Computed values

skutterudite As3Ir (310) surface, outermost layer a half-occupied layer of Ir, subsurface As, from the bulk band edges by HSE06 → E_vac − E_CBM 3.52 eV
Al8SbAs7 (F-43m), (110) surface, ending in Al4As4 over Al4SbAs3, from the bulk band edges by HSE06 → E_vac − E_CBM 3.88 eV
H2O8Se2Zn (001) surface (P21/c), outermost layer O, subsurface H, O (out of SeO), Se (out of SeO), O and O, from the bulk band edges by HSE06 → E_vac − E_CBM 4.37 eV
diaboleite (Cl2CuH4O4Pb2), (102) surface, outermost layer 2 H, subsurface Cl, from the bulk band edges by r²SCAN+rVV10 → E_vac − E_CBM 4.10 eV
GeSc2Te4 (100) surface (C2/m), outermost layer a half-occupied layer of Ge, subsurface Te, from the bulk band edges by r²SCAN+rVV10 → E_vac − E_CBM 4.41 eV
LaB3O6 (C2/c), (110) surface, ending in O over O and B, from the bulk band edges by HSE06 → E_vac − E_CBM 1.13 eV
Zn2AlO2N (Cmc21), (010) surface, ending in AlN over Zn2O2, from the bulk band edges by HSE06 → E_vac − E_CBM 3.57 eV
LuPS4 (010) surface (P21/c), outermost layer a half-occupied layer of S, subsurface a half-occupied layer of S, Lu, PS, 2 S, PS, Lu, 2 S, 2 S and Lu, from the bulk band edges by r²SCAN+rVV10 → E_vac − E_CBM 4.39 eV
CCsN5 (10-2) surface (P21/c), outermost layer a half-occupied layer of N, subsurface N, from the bulk band edges by HSE06 → E_vac − E_CBM 2.57 eV
MoO6Sb2 (001) surface (P-1), outermost layer 4 O, subsurface 4 Sb, from the bulk band edges by r2SCAN → E_vac − E_CBM 5.44 eV
NaAlF4 (Cmcm), (001) surface, ending in half a plane of F over NaAlF, from the bulk band edges by HSE06 → E_vac − E_CBM 1.75 eV
La4MnOS6 (10-10) surface (P63mc), outermost layer a half-occupied layer of Mn, subsurface S, from the bulk band edges by r2SCAN → E_vac − E_CBM 3.44 eV
MgSnO3 (magnesium tin oxide) (R3c), (11-20) surface, outermost layer O, subsurface 2 O, from the bulk band edges by HSE06 → E_vac − E_CBM 4.90 eV
Ru2SeS3 (P21), (010) surface, ending in 2 S over 2 Ru, from the bulk band edges by HSE06 → E_vac − E_CBM 4.36 eV
B2CoO4 (100) surface (C2/c), outermost layer B, subsurface 2 O, from the bulk band edges by HSE06 → E_vac − E_CBM 2.70 eV
SrGaAlTe4 (strontium gallium aluminum telluride) (P4/nbm), (210) surface, outermost layer Te, subsurface Te, Te, SrGaAl and Te, from the bulk band edges by HSE06 → E_vac − E_CBM 4.25 eV